First-principles data

| compound | system | theory | remark | +3/+2 CTL referenced to the VBM of amorphous InGaZnO4 [eV] |
|---|---|---|---|---|
| an O vacancy with added S near the interface of amorphous SiO2 on amorphous InGaZnO4 (model 2) | 0.4 Å into the amorphous SiO2 from interface 1 | HISS | one site in one model; the defect moves or rebonds away from this site; includes a wider rearrangement of the stack; the same calculation in HSE06 missed its lab check | 1.47 |